Task: estimate the optB88-vdW//r2SCAN+rVV10 result for tetrakis(ethylmethylamido)hafnium adsorbed on a full inhibitor layer of butanethiol (bound by BuSH → C4H9S* + ½ H2; 5.7 per nm²), less one molecule per cell, on pristine Ru(0001) (in-plane cell area 1.57 nm²) (remark: not checked against measurements).
Answer: molecular adsorption energy (negative if bound) -1.01 eV